First-principles data

silicon carbide (SiC) in P6_3mc, V dopant on the Si sublattice at the C core of the 90° Shockley partial on the basal plane, 4H polytype, Burgers vector 1/3⟨1-100⟩, line along ⟨11-20⟩, glide plane (0001), core structure: glide set, with the double-period reconstruction, one defect per 12.3 Å of line by HSE06 on r2SCAN geometries (remark: the same calculation in r2SCAN missed its lab check in Si) -> segregation energy to the dislocation with E_F at VBM + 0.49 eV, sign chosen so that positive means attraction 0.56 eV, segregation energy to the dislocation with E_F at VBM + 2.91 eV, sign chosen so that positive means attraction 0.98 eV
gallium nitride (GaN) in P6_3mc, Mg substituting for Ga at an undissociated basal screw dislocation, Burgers vector 1/3⟨11-20⟩, line along ⟨11-20⟩, core structure: shuffle set, in the middle of a six-membered ring, one defect per 12.7 Å of line by r²SCAN (remark: this method missed its lab check in Si) -> segregation energy to the dislocation with E_F at VBM + 0.16 eV, sign chosen so that positive means attraction 0.85 eV, segregation energy to the dislocation with E_F at VBM + 2.15 eV, sign chosen so that positive means attraction 0.70 eV
silicon (Si) in Fd-3m, germanium replacing silicon at the Frank partial dislocation bordering an inserted extra plane, Burgers vector 1/3⟨111⟩, line along ⟨110⟩, fault plane (111), core structure: 5/7 ring, with every atom fourfold, one defect per 15.4 Å of line by r²SCAN (remark: this method missed its lab check) -> segregation energy to the dislocation with E_F at VBM + 0.16 eV, sign chosen so that positive means attraction 0.13 eV, segregation energy to the dislocation with E_F at VBM + 0.42 eV, sign chosen so that positive means attraction 0.13 eV
tungsten (W) in Im-3m, tungsten vacancy at the screw dislocation with b = 1/2⟨111⟩, 1/2⟨111⟩ dislocation, line along ⟨111⟩, one defect every 8.2 Å along the dislocation by RPBE on PBEsol geometries (remark: the same calculation in r2SCAN missed its lab check) -> binding energy to the dislocation (positive = attractive) 0.87 eV
Ru in P63/mmc, P on Ru's site at the prismatic ⟨a⟩ edge dislocation, Burgers vector 1/3⟨11-20⟩, line along [0001], glide plane (1-100), one defect per 8.5 Å of line by RPBE on PBEsol geometries (remark: the same calculation in r2SCAN missed its lab check in other metals) -> binding energy to the dislocation (positive = attractive) 2.14 eV
gallium arsenide (GaAs) in F-43m, Si_As at the Ga core of the 90° Shockley partial dislocation, Burgers vector 1/6⟨112⟩, line along ⟨110⟩, glide plane (111), core structure: glide set, with the double-period reconstruction, one defect per 16.0 Å of line by r²SCAN (remark: this method missed its lab check in Si; includes the potential of a charged line, which depends on the cell) -> dislocation binding energy with the Fermi level at the middle of the band gap, positive if attractive, defect charge -1 in the bulk and +1 at the dislocation core 0.04 eV, dislocation binding energy of the defect with charge -1, positive if attractive 0.01 eV
molybdenum (Mo) in Im-3m, substitutional Sc (Mo site) at the 1/2⟨111⟩ dislocation of edge character, b = 1/2⟨111⟩, line direction ⟨112⟩, slip plane (110), defect spacing of 7.7 Å along the line by PBEsol (remark: the same calculation in r2SCAN missed its lab check in other metals) -> binding energy to the dislocation (positive = attractive) 0.81 eV
rhodium (Rh) in Fm-3m, interstitial He at the 60° dislocation with Burgers vector b = 1/2⟨110⟩, b = 1/2⟨110⟩, line direction ⟨110⟩, slip plane (111), defect spacing of 8.0 Å along the line by r2SCAN on PBEsol geometries (remark: this method missed its lab check in other metals) -> binding energy to the dislocation (positive = attractive) 1.70 eV